Simulation summary

Crystal, Symmetry, System, Method, Remark, Energy of substitution [eV]
tetragonal Y4P3Se, I4/mmm, "Hf dopant on an Y site (next to 5 P and 1 Se), 1-in-16 replacement", hybrid DFT (HSE06), -, 1.54
tetragonal Ba3Pd4Zn4, I-42m, "In dopant on a Zn site, 1-in-12 replacement", hybrid DFT (HSE06), -, -0.28
rhombohedral Ga4Al3P2As5, R3m, "Si dopant on a Ga site (site 3 of 4), 1-in-12 replacement", hybrid DFT (HSE06), doubtful: it includes the strain energy of another functional's geometry, 1.91
Mg2GeO4, Fd-3m, "Lu substituting for Mg, 1 in 8", MACE-MPA-0 (machine-learned potential), -, -0.55
tetragonal Ba3SiO5 (tribarium silicate), I4/mcm, "Sr dopant on a Ba site (8-fold site), 1-in-12 replacement", DFT (PBEsol), -, -0.17
BiInO3, R3c, "Tl substituting for In, 1 in 8", hybrid DFT (HSE06), -, 2.67
orthorhombic CaCuIn2, Cmcm, "Sr dopant on a Ca site, 1-in-8 replacement", DFT (r2SCAN), -, 0.16
tetragonal ScPt2Ag, I4/mmm, "Cd dopant on an Ag site, 1-in-8 replacement", DFT (r2SCAN), -, -0.45